First-principles data

Within PBEsol ΔSCF on HSE06 geometries, an N atom (bonded to 3 Si at 1.71 to 1.78 Å; 3.4 Å from the defect's centre; 3.7 Å into the amorphous Si3N4 from the interface) at an N vacancy (charge -3; 5.8 Å into the amorphous Si3N4 from the interface) in a stack of SiO2/Si3N4 (remark: atoms' shifts narrowly missed their lab check; one small model of the interface; atoms move off their sites; not converged with the cell's size) is found to have a core-level N 1s binding-energy shift (relative to the mean line inside the amorphous Si3N4 without the defect) of -1.58 eV and an initial-state part of the N 1s shift (relative to the mean line inside the amorphous Si3N4 without the defect) of -1.53 eV.
Within scalar-relativistic ωB97M-V, the Ag–Pb pair (neutral atoms, isolated) (lowest electronic state found, relative to the separate atoms) (remark: not checked against measurements; lacks spin-orbit coupling, which matters here) is found to have an interaction energy (1.2 Å apart) of 140.6 eV, an interaction energy (1.3 Å apart) of 91.47 eV, an interaction energy (1.4 Å apart) of 59.12 eV, an interaction energy (1.5 Å apart) of 38.13 eV, an interaction energy (1.6 Å apart) of 24.47 eV and an interaction energy (1.8 Å apart) of 9.395 eV.
Within PBEsol (partly with r²SCAN force constants) + T-matrix and Boltzmann transport, Y incorporated on the B sublattice in c-boron phosphide (neutral, Y relaxed off the site, 1e20 defects/cm³) (remark: the same calculation in r2SCAN missed its lab check; from a small supercell, whose images affect the defect strongly) is found to have a mean phonon-defect scattering rate (1.5 THz) of 1.3 ns⁻¹, a mean phonon-defect scattering rate (2 THz) of 160 ns⁻¹, a mean phonon-defect scattering rate (3 THz) of 24 ns⁻¹, a mean phonon-defect scattering rate (4 THz) of 160 ns⁻¹, a mean phonon-defect scattering rate (6 THz) of 160 ns⁻¹ and a mean phonon-defect scattering rate (8 THz) of 150 ns⁻¹.
Within r2SCAN meta-GGA, an O atom (bonded to 1 In, 1 Ga and 1 Zn; 2.93 Å from the defect) at interstitial H (charge +1; as a hydroxyl; nearest metals Ga at 2.5 Å, Ga at 2.5 Å, In at 2.7 Å, In at 2.7 Å and In at 3.0 Å) in amorphous InGaZnO4 generated with a cooling rate of 3 K/ps (remark: not checked against measurements; a learned potential made the glass; without the cell's charged background, about 0.2 eV higher per unit of positive charge; with the core hole its sign may differ) is found to have an initial-state O 1s binding-energy shift (relative to its element's mean in the defect-free film) of 0.12 eV and an initial-state O 1s binding-energy shift (relative to the same atom without the defect) of 0.18 eV.
Within optB86b-vdW, a parallel bilayer of HfS2 on ZrS2 midway between AbC AbC and AbC BcA stacking (sites lettered from the bottom, anions in capitals, strained to a common lattice) (remark: not checked against measurements) is found to have an electrostatic potential step (vacuum above minus below) of 27.8 mV.
gaseous TaCl2Br3 (name: tribromodichlorotantalum) was studied in ωB97X-D3(BJ), where its shortest Ta-Cl distance (center to ligand) equals 2.267 Å, its longest Ta-Cl distance (center to ligand) equals 2.309 Å, its shortest Ta-Br distance (center to ligand) equals 2.414 Å, its longest Ta-Br distance (center to ligand) equals 2.460 Å, its smallest Br-Ta-Br angle equals 90 degrees and its largest Br-Ta-Br angle equals 119 degrees.
O vacancy in a-Ga2O3 (mean over sites) was studied in HISS (remark: a learned potential made the glass; leaves out levels buried in the valence band, so may be too shallow), where its filled Kohn-Sham defect level relative to the conduction band minimum (charge 0) equals -3.14 eV.
The reaction HfCl4 → HfCl3* + Cl* at a full inhibitor layer of diethyl disulfide (bound by Et2S2 → 2 C2H5S*; 2.7 per nm²) on bare W(110) slab (1.48 nm² cell) was studied in rev-vdW-DF2//r²SCAN+rVV10 (remark: not checked against measurements; the inhibitors move aside, over an unknown barrier), where its reaction energy (from the separated reactants to the adsorbed products) equals -0.38 eV.
CH3C(N)CO/Cu(111) was studied in rev-vdW-DF2, where its shortest bond from adsorbate C to surface Cu equals 2.01 Å, its shortest bond from adsorbate N to surface Cu equals 1.94 Å, its C-H bond length within the adsorbate equals 1.10 Å, its longest C-C bond length within the adsorbate equals 1.55 Å, its C-N bond length within the adsorbate equals 1.30 Å and its C-O bond length within the adsorbate equals 1.20 Å.
Within HSE06 + Boltzmann transport with a constant mean free path, TiP-type ZrAs [P63/mmc] (r2SCAN structure) (remark: the same calculation in r2SCAN missed its lab check) is found to have an ordinary weak-field Hall coefficient at 295 K (negative if electron-like) (field along a) of -13.2 ×10⁻¹⁰ m³/C, an ordinary weak-field Hall coefficient at 295 K (negative if electron-like) (field along c) of -8.40 ×10⁻¹⁰ m³/C and an ordinary weak-field Hall coefficient at 295 K (negative if electron-like) (averaged over directions) of -11.6 ×10⁻¹⁰ m³/C.
Within transition-state theory on rev-vdW-DF2//r²SCAN+rVV10, the reaction Ru(dmbd)(CO)3 → Ru(dmbd)(CO)2* + CO (Ru(dmbd)(CO)3 = tricarbonyl(2,3-dimethylbutadiene)ruthenium) at a full inhibitor layer of acetylacetone (enol) (bound by Hacac + NH2* → C5H7O2* + NH3; 3.4 per nm²), less one molecule per cell, on amorphous Si3N4 with 4.3 NH2 and 4.3 NH per nm² (1.16 nm² cell, gas at 10 Pa) (remark: not checked against measurements; a higher saddle may lie on the way; a spectator ligand has slipped on or left its metal; from a constrained structure, not a true saddle; its edge-sharing tetrahedra may be unusually reactive; one patch of a glass that a learned potential made; the constraint may raise the top; the slab has a lower form; the true top may be higher; with estimated vibrations) is found to have a log10 of the net rate per site in s⁻¹, ignoring competing reactions (150 °C) of -38.7, a log10 of the net rate per site in s⁻¹, ignoring competing reactions (250 °C) of -31.4 and a log10 of the net rate per site in s⁻¹, ignoring competing reactions (350 °C) of -26.4.
Within optB88-vdW//rev-vdW-DF2, CH3NH2* → CH2NH2* + H* on the Si-terminated Mo3Si(110) surface (remark: not checked against measurements) is found to have a reaction energy (each species adsorbed separately) of 0.49 eV.
wurtzite GaN with 25% Ca and 25% Si on the cation sublattice (stress-free, one quasi-random Ga24Ca12Si12N48 cell) was studied in DFT-LDA (remark: not checked against measurements), where its electromechanical coupling kt² equals 6.0 %.
the gas-phase reaction SiF3(OiPr) → SiF3(OH) + propene was studied in transition-state theory on PBE0-D3(BJ) (remark: not checked against measurements), where its log10 of the high-pressure rate constant in s⁻¹ (200 °C) equals -10.8, its log10 of the high-pressure rate constant in s⁻¹ (300 °C) equals -6.5 and its log10 of the high-pressure rate constant in s⁻¹ (400 °C) equals -3.5.
Within r²SCAN + defect scattering theory, Mg incorporated on the Al sublattice in tetragonal zirconium trialuminide [#139] (the 4e Al site, D023 structure) (remark: not checked against measurements) is found to have a residual resistivity in the dilute limit (averaged over directions) of 3.09 μΩ cm per at.%, a residual resistivity in the dilute limit (along a) of 2.08 μΩ cm per at.% and a residual resistivity in the dilute limit (along c) of 5.11 μΩ cm per at.%.
a system of two uncharged Sn atoms in free space (lowest electronic state found, relative to the separate atoms) was studied in scalar-relativistic CCSD(T) (remark: not checked against measurements), where its interaction energy (0.9 Å apart) equals 457.0 eV, its interaction energy (1 Å apart) equals 290.2 eV, its interaction energy (1.1 Å apart) equals 183.5 eV, its interaction energy (1.2 Å apart) equals 116.5 eV, its interaction energy (1.3 Å apart) equals 74.56 eV and its interaction energy (1.4 Å apart) equals 48.06 eV.
one K atom on free-standing monolayer InSe with one Se vacancy in the upper face (where it lands from below) was studied in r²SCAN+rVV10, where its Bader charge of K equals 0.88 e, its Hirshfeld moment of K equals 0.00 μB, its net spin moment equals 1 μB and its shortest K-Se distance equals 3.21 Å.
Within DFT (PBEsol), the band of the symmetric C-H stretch of CH2 bonded to C and N (2 modes per cell) at the reacting site after the step O-H* + Hf(NEtMe)4 → O-Hf(NEtMe)3* + HNEtMe on Ge(100)-(2×1):H,OH (one of each per dimer, OH at the same end of every dimer in a row) (1.3 nm² cell) (remark: not checked against measurements; the product may have lower forms) is found to have an infrared intensity (per cell, field normal to the surface) of 21 km/mol.
A Ga atom (bonded to 4 O; 2.32 Å from the defect) at an O vacancy (charge +2; the missing O was bonded to 1 In and 2 Ga; nearest metals In at 2.1 Å, Ga at 2.3 Å, Ga at 2.5 Å, Ga at 2.6 Å and Ga at 3.5 Å) in a-InGaZnO (In:Ga:Zn = 2:3:1) was studied in LAK on r²SCAN geometries (remark: such values missed their lab check; a learned potential made the glass; the sign means little, as η is near 1), where its quadrupole coupling C_Q of ⁷¹Ga equals 16.4 MHz.
Within HSE06 (partly with r²SCAN force constants) + T-matrix and Boltzmann transport, F on O's site in monoclinic HfO2 [P21/c] (threefold O site, charge -1, no free-carrier scattering, 1e20 defects/cm³, 300 K, relaxation-time approximation) (remark: the same calculation in r2SCAN missed its lab check on dopants that give free carriers; the defect's scattering is probably a little low; the change in the bonds probably reaches beyond the atoms calculated; the host's anharmonic force constants fit less well than usual) is found to have a phonon frequency (below which 50% of the heat is carried) of 2.2 THz and a phonon mean free path (below which 50% of the heat is carried) of 43 nm.
Within B2GP-PLYP-D3(BJ)//ωB97X-D3(BJ), the gas-phase dissociative electron attachment e⁻ + InMe(SiH3) → In(SiH3) + CH3⁻ (remark: not checked against measurements) is found to have a thermochemical threshold energy at 0 K of 1.21 eV.
Within HSE06 on r²SCAN geometries, the perfect 0° (screw) dislocation in cubic silicon [#227] (Burgers vector 1/2⟨110⟩, line along ⟨110⟩, core structure: shuffle set, in the middle of a six-membered ring, dipole array with cores 19 Å apart) (remark: not checked against measurements) is found to have a line energy (core and elastic parts) of 1.100 eV/Å.
the gas-phase reaction Si(NiPr2)(OMe)3 → SiH(OMe)3 + iPrN=CMe2 was studied in r²SCAN-D4//PBE0-D3(BJ) (remark: not checked against measurements), where its activation enthalpy at 298 K (one step) equals 263.6 kJ/mol.
Within rev-vdW-DF2//r²SCAN+rVV10, the etch step *Ru + *O → RuO(g) (the Ru is an adatom, and takes O from the terrace) on Ru(0001) with 1.0 O per nm² on its terrace (1.01 nm² cell) (remark: not checked against measurements; its electronic state is in doubt) is found to have an activation barrier of 0.31 eV and a reverse barrier (from the adsorbed products) of 0.13 eV.
the gas-phase reaction Ir(MeCp)(chd) + H2O → Ir(OH)(chd) + MeCpH (chd: 1,3-cyclohexadiene) was studied in transition-state theory on PBE0-D3(BJ) (remark: not checked against measurements; the saddle lies below the separated products; the barrier from the reactants' complex may be much higher), where its log10 of the rate per molecule in s⁻¹ under 100 Pa of the co-reactant (200 °C) equals -14.6, its log10 of the rate per molecule in s⁻¹ under 100 Pa of the co-reactant (300 °C) equals -11.7 and its log10 of the rate per molecule in s⁻¹ under 100 Pa of the co-reactant (400 °C) equals -9.6.
a 5-layer stack of BN in Ab Bc Ab Bc Cb stacking (sites lettered from the bottom, anions in capitals) was studied in rev-vdW-DF2 (remark: not checked against measurements), where its lattice constant (fixed at the lone layer's) equals 2.509 Å, its interlayer binding energy (per interface) equals 21.27 meV/Å², its electrostatic potential step (vacuum above minus below) equals 138.4 mV and its out-of-plane 2D polarization (positive upward) equals 1.225 pC/m.
Within r²SCAN+rVV10//rev-vdW-DF2, the reaction between adsorbed CH and one oxygen adatom giving adsorbed OH and a carbon adatom on the (0001) face of cobalt (remark: not checked against measurements) is found to have a reaction energy (each species adsorbed separately) of 0.52 eV.
The reaction Sn-O-H* + Hf(NMe2)4 → Sn-O-Hf(NMe2)3* + HNMe2 (next cycle's ligand exchange; following O-H* + SnCl4 → O-SnCl3* + HCl and then O-SnCl3* + H2O → O-SnCl2(OH)* + HCl and then O-SnCl2(OH)* + H2O → O-SnCl(OH)2* + HCl and then O-SnCl(OH)2* + H2O → O-Sn(OH)3* + HCl; the grafted Sn is bonded to one O and one OH of the surface) on α-cristobalite SiO2(101) with 4.9 single silanols per nm² (1.63 nm² cell) was studied in rev-vdW-DF2//r²SCAN+rVV10 (remark: r2SCAN+rVV10 missed its lab check on barriers; a lower path may exist; other bonds change too), where its activation barrier (from the adsorbed state) equals 0.28 eV, its transition-state energy (relative to the separated reactants) equals -1.95 eV, its reverse barrier (from the adsorbed products) equals 0.92 eV and its overall barrier (largest rise from any state to a later one, desorption included) equals 1.48 eV.
Within ωB97M(2)//PBE0-D3(BJ), the gas-phase reaction [Hf(SH)4]2 → 2 Hf(SH)4 (remark: not checked against measurements) is found to have a dissociation enthalpy at 298 K of 151.9 kJ/mol.
an isolated pair of neutral Au and Pb atoms (lowest electronic state found) was studied in scalar-relativistic r²SCAN, where its energy of the next electron configuration found above the lowest (0.45 Å apart) equals 0.79 eV, its energy of the next electron configuration found above the lowest (1.3 Å apart) equals 0.60 eV, its energy of the next electron configuration found above the lowest (1.5 Å apart) equals 0.07 eV and its energy of the next electron configuration found above the lowest (1.6 Å apart) equals 0.60 eV.
Within r2SCAN meta-GGA, brittle cleavage parallel to the (311) crystallographic plane of cubic calcium fluoride [#225] (fluorite-type structure, a corrugated cut whose sides interlock by 0.82 Å, with F outermost on both sides) (remark: this cut was chosen for its relaxed work, and a flat one may break fewer bonds) is found to have a traction (at a rigid opening of 0.15 Å) of 8.48 GPa, a traction (at a rigid opening of 0.3 Å) of 12.8 GPa, a traction (at a rigid opening of 0.45 Å) of 14.6 GPa, a traction (at a rigid opening of 0.53 Å) of 14.8 GPa, a traction (at a rigid opening of 0.6 Å) of 14.7 GPa and a traction (at a rigid opening of 0.8 Å) of 13.7 GPa.
Within ωB97M-V//ωB97X-D3(BJ), the gas-phase dissociative electron attachment e⁻ + SiCl2(SMe) → SiCl2 + SMe⁻ (remark: not checked against measurements) is found to have a thermochemical threshold energy at 0 K of -0.04 eV.